Simulation summary

## tetragonal Nb4N5 [I4/m], phosphorus at the nitrogen position (5-fold site), 1-in-20 replacement
r2SCAN meta-GGA results
ΔE_sub: 3.06 eV